Computed values

RbLiCu2Cl4 (No. 23) by AFQMC on cohesion (against r²SCAN+rVV10) -> auxiliary-field quantum Monte Carlo correction to the cohesive energy -0.07 eV per atom
CaSc2O4 (No. 227) by AFQMC on cohesion (against r²SCAN) -> auxiliary-field quantum Monte Carlo correction to the cohesive energy -0.09 eV per atom
SrCd2O3 (No. 71) by AFQMC on cohesion (against r²SCAN) -> auxiliary-field quantum Monte Carlo correction to the cohesive energy -0.03 eV per atom
LiMgMoN3 (Cc) by AFQMC on cohesion (against r²SCAN) -> auxiliary-field quantum Monte Carlo correction to the cohesive energy 0.07 eV per atom
B4C (No. 8) by AFQMC on cohesion (against r²SCAN) -> auxiliary-field quantum Monte Carlo correction to the cohesive energy -0.17 eV per atom
layered alpha-LiAlO2 by AFQMC on cohesion (against r²SCAN) -> auxiliary-field quantum Monte Carlo correction to the cohesive energy 0.02 eV per atom
tetragonal CsAuBr3 perovskite (No. 139) by AFQMC on cohesion (against r²SCAN+rVV10) -> auxiliary-field quantum Monte Carlo correction to the cohesive energy -0.12 eV per atom
Li5BO4 (No. 59) by AFQMC on cohesion (against r²SCAN) -> auxiliary-field quantum Monte Carlo correction to the cohesive energy 0.03 eV per atom
NaLiSrS2 (P3m1) by AFQMC on cohesion (against r²SCAN+rVV10) -> auxiliary-field quantum Monte Carlo correction to the cohesive energy -0.10 eV per atom
SrSnSe2 (No. 123) by AFQMC on cohesion (against r²SCAN+rVV10) -> auxiliary-field quantum Monte Carlo correction to the cohesive energy -0.13 eV per atom
Be2AlO2N (R3m) by AFQMC on cohesion (against r²SCAN) -> auxiliary-field quantum Monte Carlo correction to the cohesive energy -0.08 eV per atom
NaLiBeS2 (No. 156) by AFQMC on cohesion (against r²SCAN+rVV10) -> auxiliary-field quantum Monte Carlo correction to the cohesive energy -0.07 eV per atom
cristobalite-type BAsO4 by AFQMC on cohesion (against r²SCAN) -> auxiliary-field quantum Monte Carlo correction to the cohesive energy 0.01 eV per atom
bridgmanite (MgSiO3) (Pnma) by AFQMC on cohesion (against r²SCAN) -> auxiliary-field quantum Monte Carlo correction to the cohesive energy -0.01 eV per atom
Mg2TiNbO5N (No. 1) by AFQMC on cohesion (against r²SCAN) -> auxiliary-field quantum Monte Carlo correction to the cohesive energy -0.02 eV per atom
MgWN2 (No. 160) by AFQMC on cohesion (against r²SCAN) -> auxiliary-field quantum Monte Carlo correction to the cohesive energy 0.27 eV per atom